First-principles data

crystal  case  functional  remark  piezoelectric tensor component d$_{31}$ [pm/V]  piezoelectric tensor component d$_{32}$ [pm/V]  piezoelectric tensor component d$_{15}$ [pm/V]  piezoelectric tensor component d$_{24}$ [pm/V]
polar orthorhombic (Pca21) Hf0.5Zr0.5O2 with Ag on 6.25% of the cation sites and compensating vacancies on 4.69% of the O sites  stress-free, one quasi-random Hf15Zr15Ag2O61 cell, single domain, axis 1 the long one and 3 along the polarization as counted from fluorite  r2SCAN  not checked against measurements  4.1  -5.1  4.9  13.6
Pca2₁ Hf$_{0.5}$Zr$_{0.5}$O$_2$ with La on 9.38% and V on 9.38% of the cation sites  0 GPa, Hf$_{13}$Zr$_{13}$La$_3$V$_3$O$_{64}$ quasirandom supercell, single configuration, single domain, 1-axis on the long axis, 3-axis on the polarization vector as defined from cubic fluorite  r²SCAN+rVV10  not checked against measurements; the polar phase is strongly distorted; uncertain, as one strain is very soft  -28.9  -1.6  -26.8  13.7